formula; space group; theory; remark; formation energy referenced to the C2/m phases of InCl3 and TlCl3 [meV per atom]
TlInCl6; C2; DFT-LDA; doubtful: it includes the strain energy of another functional's geometry; 1.613